First-principles data

At the DFT-HSE06 level, the (001) surface of Ba2La(CO3)3F in P21/m (ending in BaF over 2 O, from the bulk band edges) shows an electron affinity χ of -0.94 eV. According to r²SCAN with HSE06 band edges, Al at the Mg position (Al_Mg) in MgAg2SiSe3S in Cm (in the growth that favours it most) (remark: further charges may be stable) has a ΔHf (EF = E_VBM + Eg/2) of 0.74 eV. At the DFT-r2SCAN level, migration of the Ar interstitial in tin monoxide in P4/nmm (tetragonal, q=0) (remark: The lowest form's or the saddle's largest moves, in the smaller cell and then in HSE06, add up to over 0.8 Å, so HSE06's value is less sure) shows a migration barrier within the (0 0 1) plane of 0.13 eV and an upper bound for the barrier height of long-range 3-D migration of 1.53 eV. At the DFT-r2SCAN level, a (101)-oriented IrTbSi3 surface in I4mm (top layer half a plane of Tb, then Si) shows an electron work function of 3.46 eV. At the DFT-r2SCAN level, a random alloy of MgSiP1.767As0.233 in I-42d shows an E_form of -0.51 eV per atom. According to r²SCAN+U, a (10-1)-oriented lead cobalt tungstate surface in C2/m (top layer 2 O, then O) has a specific surface energy of 0.61 J m⁻². According to r²SCAN+rVV10, PbSrBr4 in P2/m has an energy above the ground-state hull of 50 meV atom⁻¹, a cohesive energy Ec of 3.52 eV per atom, a density ρ of 4.74 g/cm³ and a formation energy per atom including spin-orbit coupling of -1.640 eV per atom. According to r²SCAN+rVV10 with HSE06 band edges, N at the Te position (N_Te) in Mg3Te2Se in Cc (site 4a at 0.39 0.25 0.64) (remark: further charges may be stable) has a 300 K emission peak width (FWHM) for capture of a CBM electron by the 0 charge state of 0.35 eV.